Calculated properties

crystal & symmetry & functional & calculated direct gap E$_g$,dir [eV] \\
\hline
CsAgCdTe2 & I-4m2 & HSEsol & 1.684 \\